DFT results

Formula	Space group	Case	Method	Remark	Result
Ca2TaIr4Si3	P-4m2	-	HSE06	without LO-TO splitting	maximum zone-center phonon frequency (no LO-TO splitting) 431 cm^-1
IrAsTe	Pca2$_{1}$	uniaxial strain ε = -0.75% along [010]	r2SCANh	-	strong-absorption onset (α = 10 μm⁻¹) 2.449 eV; R(589 nm) 41.61 %; optical constant n at 589 nm 4.634; extinction coefficient at 589 nm 0.062; optical constant n at 193 nm 1.999; extinction coefficient at 193 nm 2.796
CdZnTe$_{2}$	P$\bar{4}$m2	uniaxial strain ε = +3% along [110]	r2SCAN	-	directional harmonic mean hole mass ⟨1/m$_{h}$*⟩⁻¹ 0.220 m0; median optical transition energy 4.622 eV; strain energy 2.749 meV per atom; uniaxial tensile stress (negative in compression) 1.010 GPa
CoPt$_{7}$	Fm$\bar{3}$m	-	MEAM (force field)	-	atomic volume 15 Å^3/atom